Simulation summary

According to r2SCAN meta-GGA, CuNpO4 (space group P21/c) has an elastic stiffness C11 of 191 GPa, an elastic stiffness C12 of 100 GPa, an elastic stiffness C13 of 82.5 GPa, an elastic stiffness C22 of 157 GPa, an elastic stiffness C23 of 90.3 GPa and an elastic stiffness C33 of 166 GPa.
According to r2SCAN meta-GGA, trigonal As₂Ni₂PaTh (space group P-3m1, no. 164) has a ρλ product along the least favorable axis of 35.7 ×10⁻¹⁶ Ω m².
At the r2SCAN + SOC level, tetragonal Li₁₄MgSi₄ (space group I-42d, no. 122) shows a spin-orbit-induced spin splitting in the valence band of 0.00 meV and a conduction-band spin splitting of 0.00 meV.
At the r2SCAN meta-GGA level, tetragonal AuCu₄Ge₃Sr₂ (space group P-4m2, no. 115) shows a formation enthalpy of -0.36 eV atom⁻¹.
According to r2SCAN+rVV10, triclinic C₁₆H₂₄CdN₈O₈ (space group P-1, no. 2) has an average Bader charge of Cd of 1.34 e, an average Bader charge of C of 0.70 e, an average Bader charge of O of -1.27 e, an average Bader charge of N of -1.32 e and an average Bader charge of H of 0.34 e.
According to r2SCAN meta-GGA, PdCu3Au4 (space group P4/mmm) has a small-sphere absorption in water over the 400–700 nm range of 26 μm²/μm³ and a small-sphere absorption in water over the 700–1350 nm range of 3.2 μm²/μm³.
According to r2SCAN+rVV10, monoclinic AsI₄Li (space group C2/c, no. 15) has a formation enthalpy of -0.56 eV atom⁻¹.
According to r2SCAN meta-GGA, cubic As₃Mg₄ (space group I-43d, no. 220) has a DOS at E_F of 0.83 per eV per atom.
In the lab, CaB2O4 (Pccn) shows a density of 2.885 g/cm³ (II, high-pressure form). According to r2SCAN meta-GGA, calciborite (CaB2O4) (space group Pccn) has a shear modulus G of 58.5 GPa, a Young's modulus of elasticity of 151 GPa, a ν of 0.29, a ρ of 2.88 g/cm^3, a K of 111 GPa and an A^U of 1.7.
According to r2SCAN meta-GGA, rhombohedral Ca₃PdZn₈ (space group R-3m, no. 166) has an interband contribution to ε_2 at 3 eV of 6.0 and an interband contribution to ε_2 at 5 eV of 5.6.
At the r2SCAN+rVV10 level, monoclinic Ce₂MnRb₂Se₆ (space group C2/m, no. 12) shows a saturation magnetization of 0.17 T.
According to HSE06 hybrid DFT, Ag5BS4 (space group Pmmn) has a calculated minimum direct band gap of 0.43 eV, a calculated band-gap energy (incl. SOC) of 0.43 eV and a calculated minimum direct band gap with spin-orbit coupling of 0.43 eV.
At the r2SCAN meta-GGA level, hexagonal HfNi₃ (space group P6₃/mmc, no. 194) shows a mean atoms-in-molecules (AIM) basin volume for Hf of 12.1 Å3 and a mean atoms-in-molecules (AIM) basin volume for Ni of 12.7 Å3.
At the HSE06 hybrid DFT level, trigonal PbCm₂Br₂ (space group P-3m1, no. 164) shows a calculated minimum direct band gap of 0.36 eV.
According to r2SCAN meta-GGA, Hf2Co3Si (space group P63/mmc) has an interband contribution to ε_2 at 0.5 eV of 56, an interband contribution to ε_2 at 0.75 eV of 51, an interband contribution to ε_2 at 1 eV of 49, an interband contribution to ε_2 at 1.25 eV of 35, an interband contribution to ε_2 at 1.5 eV of 35 and an interband contribution to ε_2 at 2 eV of 25.
At the r2SCAN meta-GGA level, orthorhombic gallium monoxide (space group Immm, no. 71) shows a band gap pressure coefficient of 76.1 meV/GPa, a calculated slope of E_g versus the natural logarithm of volume of -8.19 eV, a calculated dE_g^dir/d ln V of -8.56 eV and a K of 108 GPa.
At the r2SCAN meta-GGA level, La3Ni2Ru2P4 (space group P-3m1) shows a plasma frequency ω_p of 3.45 eV, a square root of the mean-square Fermi velocity of 3.63 ×10⁵ m/s, a figure of merit ρ_0λ of 15.9 ×10⁻¹⁶ Ω m², a ħω_p,min of 1.12 eV, a maximum Drude plasma frequency of 4.15 eV and a product of bulk resistivity and mean free path (ρ_0λ) along the optimal axis of 11.2 ×10⁻¹⁶ Ω m².
At the r2SCAN+U level, tetragonal cobalt difluoride (space group P4₂/mnm, no. 136) shows an average Bader charge of Co of 1.56 e and an average Bader charge of F of -0.78 e.
According to r2SCAN+U, RbTiF4 (space group Cmcm) has a hole mass along the a-axis of 9.4 mₑ and a c-axis hole effective mass of 10 mₑ.
At the r2SCAN meta-GGA level, cubic NbSi (space group P2₁3, no. 198) shows an elastic stiffness C11 of 327 GPa, an elastic stiffness C12 of 110 GPa and an elastic stiffness C44 of 70.7 GPa.
At the r2SCAN meta-GGA level, monoclinic Ni₂S (space group C2/c, no. 15) shows a plasma frequency ω_p of 2.67 eV, a square root of the mean-square Fermi velocity of 2.44 ×10⁵ m/s, a figure of merit ρ_0λ of 18.6 ×10⁻¹⁶ Ω m², a ħω_p,min of 2.11 eV, a maximum Drude plasma frequency of 3.22 eV and a product of bulk resistivity and mean free path (ρ_0λ) along the optimal axis of 12.5 ×10⁻¹⁶ Ω m².
At the r2SCAN+rVV10 level, orthorhombic AlK₂NaSb₂ (space group Ibam, no. 72) shows a m_e*[001] of 0.54 mₑ, an electron effective mass along a of 0.68 mₑ and a conduction-band effective mass along b of 0.77 mₑ.
At the r2SCAN+U level, tetragonal BiMn₂O₆Sr (space group I4mm, no. 107) shows an unscreened intraband plasma energy of 3.39 eV, a lowest bare plasma energy over all polarisations of 3.30 eV, a first (lowest) plasmon energy of 11.02 eV, a solar absorptance at zero transmittance of 70 %, a T_vis of a 10 nm film of 79 % and a hyperbolic window width of 0.00 eV.
At the r2SCAN meta-GGA level, Sr2Pd4Zn3Al (space group P-4m2) shows an absolute value of eQV_zz/h at the aluminum nucleus of 0.544 MHz and a highest ν_NQR(Al) of 0.163 MHz.